First-principles data

Crystal, Space group, Theory, Average distance between Ag and its 3 nearest neighbours [angstrom]
orthorhombic AgCuGa6Sc4, "Fmm2, no. 42", DFT-r2SCAN, 2.527